First-principles data

cubic ordered Mg$_{0.75}$Cd$_{0.25}$Te (space group No. 215), substitutional Er impurity at the Cd site, an ordered alloy, with the pure elements as reservoirs | HSE06 (remark: the guest's 4f shell is frozen; not checked against measurements) | midgap formation energy -1.50 eV | most stable charge state with the Fermi level at midgap 1 e | charge-state +1 formation energy (E$_F$ at the VB maximum) -2.87 eV
Aurivillius-phase SrBi$_2$Ta$_2$O$_9$ (space group No. 36), substitutional Ru impurity at the Bi site, with the pure elements as reservoirs | rev-vdW-DF2 with HSE06 band edges (remark: not checked against measurements) | midgap formation energy 2.78 eV | most stable charge state with the Fermi level at midgap 2 e
cubic ordered Ga$_{0.25}$Al$_{0.75}$P (space group No. 215), substitutional Re impurity at the Ga site, an ordered alloy, with the pure elements as reservoirs | HSE06 (remark: a hybrid suits this metal reservoir poorly; not checked against measurements) | midgap formation energy 3.10 eV | most stable charge state with the Fermi level at midgap 0.00 e | charge-state +2 formation energy (E$_F$ at the VB maximum) 1.98 eV | charge-state +1 formation energy (E$_F$ at the VB maximum) 2.23 eV | charge-state 0 formation energy (E$_F$ at the VB maximum) 3.10 eV | charge-state -1 formation energy (E$_F$ at the VB maximum) 5.22 eV
rhombohedral Bi$_2$Se$_3$, substitutional Pt impurity at the Bi site, with the pure elements as reservoirs | rev-vdW-DF2 with HSE06 band edges (remark: not checked against measurements) | midgap formation energy 1.01 eV | most stable charge state with the Fermi level at midgap 1 e
MgZn7Se8 (space group F-43m), Te on Se's site, an ordered alloy, on the 16e site with 4 Zn neighbours at a mean 2.47 Å, with the pure elements as reservoirs | r2SCAN with HSE06 band edges (remark: not checked against measurements) | midgap formation energy 0.68 eV | most stable charge state with the Fermi level at midgap 0.00 e
2H-MoTe$_2$, substitutional Gd impurity at the Mo site, with the pure elements as reservoirs | r2SCAN+rVV10 with HSE06 band edges (remark: the guest's 4f shell is frozen; not checked against measurements) | midgap formation energy -0.80 eV | most stable charge state with the Fermi level at midgap -1 e
cubic ordered Ga$_{0.75}$Al$_{0.25}$P (space group No. 215), interstitial Fe, an ordered alloy, with the pure elements as reservoirs | r2SCAN with HSE06 band edges (remark: a lower state may be missing; not checked against measurements) | midgap formation energy 2.33 eV | most stable charge state with the Fermi level at midgap 1 e
tetragonal ordered Mg$_{0.5}$Zn$_{0.5}$Se (space group No. 115), interstitial K, an ordered alloy, with the pure elements as reservoirs | r2SCAN+rVV10 with HSE06 band edges (remark: a lower state may be missing; not checked against measurements) | midgap formation energy 0.74 eV | most stable charge state with the Fermi level at midgap 1 e
cubic ordered In$_{0.25}$Al$_{0.75}$P (space group No. 215), interstitial Ru, an ordered alloy, with the pure elements as reservoirs | rev-vdW-DF2 with HSE06 band edges (remark: a lower state may be missing; not checked against measurements) | midgap formation energy 2.64 eV | most stable charge state with the Fermi level at midgap 1 e
zinc-blende CdS (space group No. 216), substitutional Sc impurity at the Cd site, with the pure elements as reservoirs | HSE06 (remark: a hybrid suits this metal reservoir poorly; not checked against measurements) | midgap formation energy -3.23 eV | most stable charge state with the Fermi level at midgap 1 e | charge-state +1 formation energy (E$_F$ at the VB maximum) -4.28 eV
cubic ordered In$_{0.75}$Al$_{0.25}$As (space group No. 215), substitutional Bi impurity at the As site, an ordered alloy, with the pure elements as reservoirs | r2SCAN+rVV10 with HSE06 band edges (remark: not checked against measurements) | midgap formation energy 1.14 eV | most stable charge state with the Fermi level at midgap 0.00 e
CdTe, interstitial Pd, with the pure elements as reservoirs | HSE06 (remark: a lower state may be missing; a hybrid suits this metal reservoir poorly; not checked against measurements) | midgap formation energy 0.37 eV | most stable charge state with the Fermi level at midgap 0.00 e | charge-state +1 formation energy (E$_F$ at the VB maximum) 0.13 eV | charge-state 0 formation energy (E$_F$ at the VB maximum) 0.37 eV
zircon-type ZrSiO$_4$, interstitial Zn, with the pure elements as reservoirs | r2SCAN with HSE06 band edges (remark: a lower state may be missing; not checked against measurements) | midgap formation energy 2.26 eV | most stable charge state with the Fermi level at midgap 2 e
galena (PbS) (space group No. 225), interstitial H, with the pure elements as reservoirs | r2SCAN+rVV10 with HSE06 band edges (remark: not checked against measurements) | midgap formation energy 0.89 eV | most stable charge state with the Fermi level at midgap 1 e
luzonite-type Ga$_{0.75}$Al$_{0.25}$As, substitutional Er impurity at the Al site, an ordered alloy, with the pure elements as reservoirs | HSE06 (remark: the guest's 4f shell is frozen; not checked against measurements) | midgap formation energy 0.04 eV | most stable charge state with the Fermi level at midgap 0.00 e | charge-state 0 formation energy (E$_F$ at the VB maximum) 0.04 eV
tetragonal ordered In$_{0.5}$Al$_{0.5}$P (space group No. 115), substitutional Re impurity at the In site, with the pure elements as reservoirs | r2SCAN with HSE06 band edges (remark: not checked against measurements) | midgap formation energy 2.62 eV | most stable charge state with the Fermi level at midgap 0.00 e
cubic ordered Ga$_{0.875}$Al$_{0.125}$As (space group No. 216), substitutional H impurity at the As site, an ordered alloy, on the 16e site with 4 Ga neighbours at a mean 2.46 Å, in the growth that favours it most, with chemical potentials relative to the elements of -0.71 eV for H and -0.9 eV for As | r2SCAN with HSE06 band edges (remark: not checked against measurements) | midgap formation energy 3.15 eV